First-principles data

| compound | space group | theory | energy of cohesion [eV per atom] | expt. |
|---|---|---|---|---|
| In1 Li1 Te2 | P3m1, No. 156 | AFQMC | 2.884 | - |
| SrHN | Cmcm | AFQMC | 3.737 | - |
| Ge1 O4 Zn2 | I-42m, No. 121 | AFQMC | 4.304 | - |
| Al2 P2 Sr1 | R-3m, No. 166 | AFQMC | 4.035 | - |
| antiperovskite Mg₃NAs | Pm-3m, No. 221 | AFQMC | 3.400 | - |
| RbHBrI | Pm | AFQMC | 2.463 | - |
| CuAu-type CuInS₂ | - | AFQMC | 3.722 | - |
| Al1 Te1 | R-3m, No. 166 | AFQMC | 3.490 | - |
| Ge2N2O | Cmc21 | AFQMC | 4.783 | - |
| Al1 As2 Ga2 P1 | Cm, No. 8 | AFQMC | 3.686 | - |
| Ba2 S3 | P-1, No. 2 | AFQMC | 4.386 | - |
| LiCl | P63/mmc | AFQMC | 3.610 | LiCl (NaCl structure, Fm-3m): cohesive energy = 3.56 eV per atom |
| O4 Rb2 Te1 | I4/mmm, No. 139 | AFQMC | 3.598 | - |
| Li2 O2 Sr1 | I4₁/amd, No. 141 | AFQMC | 4.318 | - |
| Ag3 As1 | Pm-3m, No. 221 | AFQMC | 2.480 | - |
| Ag1 N1 O4 Zn1 | I-4, No. 82 | AFQMC | 3.240 | - |
| As1 Te2 Tl1 | R3m, No. 160 | AFQMC | 2.630 | - |
| Cd1 K1 O2 Rb1 | I4mm, No. 107 | AFQMC | 2.858 | - |
| Be2 Cu1 Ga1 Se4 | I-42m, No. 121 | AFQMC | 3.791 | - |
| F3 Li2 Rb1 | Immm, No. 71 | AFQMC | 4.219 | - |
| Br1 In1 | Cmcm, No. 63 | AFQMC | 2.822 | - |
| Au1 I1 | P-3m1, No. 164 | AFQMC | 2.406 | Au1 I1 (P42/ncm): cohesive energy = 117.4 kcal/mol, or 2.545 eV per atom (298 K) |
| F2 H1 K1 | R-3m, No. 166 | AFQMC | 3.655 | - |
| As2 B3 Sb1 | Imm2, No. 44 | AFQMC | 4.433 | - |
| C1 N2 Zn1 | C2/m, No. 12 | AFQMC | 4.699 | - |
| Ag1 C2 K1 | P4/mmm, No. 123 | AFQMC | 4.389 | - |
| H2 Si1 Te1 | Cm, No. 8 | AFQMC | 2.778 | - |
| ordered Cs₀.₅K₀.₅HBr₂ | I422, No. 97 | AFQMC | 2.647 | - |